Calculated properties

PBEsol on HSE06 bands + SOC run on tetragonal PbTiO3 (space group P4mm), +0.8% biaxial strain in the (001) plane finished: hole mobility at 300 K (mean over directions) = 80.66 cm²/(V s), hole mobility at 300 K (in the strained plane, on average) = 100.7 cm²/(V s), hole mobility at 300 K (normal to the strained plane) = 40.52 cm²/(V s)
PBEsol on HSE06 bands + SOC run on B2NP (space group P3m1), +2.4% uniaxial strain along [1-100] finished: hole mobility at 300 K (mean over directions) = 418.7 cm²/(V s), hole mobility at 300 K (along the stress) = 254.9 cm²/(V s), hole mobility at 300 K (across the stress, on average) = 500.6 cm²/(V s)
PBEsol on HSE06 bands + SOC run on GaBP2 (space group P-4m2), biaxially strained by +2% in the (001) plane finished: hole mobility at 300 K (mean over directions) = 599.6 cm²/(V s), hole mobility at 300 K (in the strained plane, on average) = 563.9 cm²/(V s)